Computed values

1. amorphous InGaZnO4 (cooled at 3 K/ps), 11 O atoms (those within 4 Å of the defect) at an O vacancy (charge 0; the missing O was bonded to 1 In, 1 Ga and 1 Zn; nearest metals Ga at 1.6 Å, Zn at 1.6 Å, In at 1.9 Å, Ga at 3.5 Å and Ga at 3.6 Å): DFT-r2SCAN (remark: not checked against measurements; a learned potential made the glass) mean initial-state ΔE_B(O 1s) relative to the same atoms with no defect -0.03 eV
2. amorphous ternary oxide containing gallium and zinc in a mole ratio of 1 to 2, 10 O atoms (those within 4 Å of the defect) at an O vacancy (charge +2; the missing O was bonded to 1 Ga and 2 Zn; nearest metals Zn at 2.0 Å, Ga at 2.0 Å, Zn at 2.2 Å, Ga at 3.2 Å and Zn at 3.2 Å): DFT-r2SCAN (remark: not checked against measurements; a learned potential made the glass; includes a lasting rearrangement of the glass; without the cell's charged background, about 0.2 eV higher per unit of positive charge) mean initial-state ΔE_B(O 1s) relative to the same atoms with no defect 0.15 eV
3. amorphous In-Ga-Zn oxide (In:Ga:Zn = 2:1:2), 12 O atoms (those within 4 Å of the defect) at an O vacancy (charge +2; the missing O was bonded to 1 In and 3 Zn; nearest metals Zn at 1.9 Å, Zn at 2.4 Å, Zn at 2.4 Å, In at 2.6 Å and Zn at 3.1 Å): DFT-r2SCAN (remark: not checked against measurements; a learned potential made the glass; without the cell's charged background, about 0.2 eV higher per unit of positive charge) mean initial-state ΔE_B(O 1s) relative to the same atoms with no defect 0.21 eV
4. amorphous ternary oxide containing indium and gallium in a mole ratio of 1 to 1, 17 O atoms (those within 4 Å of the defect) at an O vacancy with one H 2.6 Å away (charge -1; as H on metal; the missing O was bonded to 2 In and 1 Ga; the metals nearest to the vacant site are Ga at 1.6 Å, In at 1.9 Å, In at 2.0 Å, Ga at 3.6 Å and In at 3.7 Å): DFT-r2SCAN (remark: not checked against measurements; a learned potential made the glass; metals trap two of the electrons, and in HSE06 such forms are almost never as stable as charge +1; without the cell's charged background, about 0.2 eV higher per unit of positive charge) mean initial-state ΔE_B(O 1s) relative to the same atoms with no defect -0.12 eV
5. amorphous indium gallium zinc oxide with an atomic ratio of In:Ga:Zn = 3:2:1, 12 O atoms (those within 4 Å of the defect) at interstitial H (charge -1; as H on metal; nearest metals In at 1.9 Å, In at 2.2 Å, In at 2.7 Å, In at 2.8 Å and Ga at 2.9 Å): DFT-r2SCAN (remark: not checked against measurements; a learned potential made the glass; usually not the lowest form at this charge; without the cell's charged background, about 0.2 eV higher per unit of positive charge) mean initial-state ΔE_B(O 1s) relative to the same atoms with no defect -0.10 eV
6. amorphous ternary oxide containing gallium and zinc in a mole ratio of 1 to 1, 15 O atoms (those within 4 Å of the defect) at an O vacancy holding one H (charge -1; as H on metal; the missing O was bonded to 2 Ga and 1 Zn; nearest metals Zn at 1.7 Å, Ga at 1.7 Å, Ga at 2.1 Å, Zn at 3.4 Å and Ga at 3.5 Å): DFT-r2SCAN (remark: not checked against measurements; a learned potential made the glass; metals trap two of the electrons; without the cell's charged background, about 0.2 eV higher per unit of positive charge) mean initial-state ΔE_B(O 1s) relative to the same atoms with no defect -0.10 eV
7. amorphous indium gallium zinc oxide with an atomic ratio of In:Ga:Zn = 3:1:1, 15 O atoms (those within 4 Å of the defect) at an O vacancy with one H 2.1 Å away (charge -1; as H on metal; the missing O was bonded to 1 In and 3 Zn; the metals nearest to the vacant site are Zn at 1.6 Å, Zn at 1.9 Å, In at 2.0 Å, Zn at 2.7 Å and Zn at 3.3 Å): DFT-r2SCAN (remark: not checked against measurements; a learned potential made the glass; it may ionize in a larger cell; metals trap two of the electrons, and in HSE06 such forms are almost never as stable as charge +1; without the cell's charged background, about 0.2 eV higher per unit of positive charge) mean initial-state ΔE_B(O 1s) relative to the same atoms with no defect -0.07 eV
8. amorphous indium gallium zinc oxide with an atomic ratio of In:Ga:Zn = 2:3:1, 12 O atoms (those within 4 Å of the defect) at an O vacancy (charge 0; the missing O was bonded to 2 In and 2 Ga; nearest metals Ga at 1.6 Å, In at 1.8 Å, In at 2.5 Å, Ga at 2.8 Å and Zn at 2.9 Å): DFT-r2SCAN (remark: not checked against measurements; a learned potential made the glass) mean initial-state ΔE_B(O 1s) relative to the same atoms with no defect 0.28 eV
9. amorphous indium gallium zinc oxide with an atomic ratio of In:Ga:Zn = 1:3:6, 12 O atoms (those within 4 Å of the defect) at an O vacancy (charge +2; the missing O was bonded to 1 In and 3 Zn; nearest metals Zn at 2.0 Å, Zn at 2.0 Å, In at 2.4 Å, Zn at 2.5 Å and Zn at 2.9 Å): DFT-r2SCAN (remark: not checked against measurements; a learned potential made the glass; without the cell's charged background, about 0.2 eV higher per unit of positive charge) mean initial-state ΔE_B(O 1s) relative to the same atoms with no defect 0.23 eV
10. amorphous In-Zn oxide (In:Zn = 1:1), 19 O atoms (those within 4 Å of the defect) at an O vacancy with one H 2.0 Å away (charge -1; as H on metal; the missing O was bonded to 3 In and 1 Zn; the metals nearest to the vacant site are Zn at 1.5 Å, In at 2.0 Å, In at 2.3 Å, In at 2.8 Å and In at 3.0 Å): DFT-r2SCAN (remark: not checked against measurements; a learned potential made the glass; it may ionize in a larger cell; metals trap two of the electrons, and in HSE06 such forms are almost never as stable as charge +1; without the cell's charged background, about 0.2 eV higher per unit of positive charge) mean initial-state ΔE_B(O 1s) relative to the same atoms with no defect -0.11 eV
11. amorphous In-Ga-Zn oxide (In:Ga:Zn = 4:1:1), 16 O atoms (those within 4 Å of the defect) at an O vacancy holding two H (charge 0; as two H on metals; the missing O was bonded to 3 In; nearest metals In at 2.1 Å, In at 2.2 Å, In at 2.2 Å, In at 3.0 Å and In at 3.4 Å): DFT-r2SCAN (remark: not checked against measurements; a learned potential made the glass) mean initial-state ΔE_B(O 1s) relative to the same atoms with no defect -0.01 eV